Calculated properties

PBEsol gives Sc2BiGaO in P4/mmm, tetragonal (remark: doubtful: the cell and its end members may not have kept one structure) a mixing enthalpy with respect to Pm-3m Sc3GaO and Pm-3m Bi3GaO of 28.21 meV atom⁻¹.